| crystal | symmetry | case | theory | result | experimental value |
|---|---|---|---|---|---|
| Sr4Hf3O10 (strontium hafnium oxide) | I4/mmm, #139 | (001) surface plane | r²SCAN | γ_surf 0.92 J/m² | - |
| BaLa4Cu4FeO13 | P4/m | - | r²SCAN+rVV10 | calculated band gap Eg 0.00 eV | - |
| BaAg6As2 | P4/mmm | - | HSE06 | calculated band gap Eg 0.00 eV | - |
| Ca3BiP | Pm-3m | - | r²SCAN+rVV10 | volume per atom 31.2 Å³/atom | - |
| LaRuSi2 (lanthanum ruthenium silicide) | P2_1/m, #11 | - | the RPA on the bulk modulus (on r²SCAN's orbitals) | B_RPA 128.5 GPa | - |
| Nb2AlC MAX phase | P63/mmc | - | r²SCAN | B0 186 GPa | bulk modulus 165 GPa (sound velocities) |
| Fe7Co intermetallic | Im-3m, #229 | - | r²SCAN | E_form -0.06 eV atom⁻¹ | - |
| LuInO3 | Ibca | (111) surface | r²SCAN | γ_surf 1.05 J/m² | - |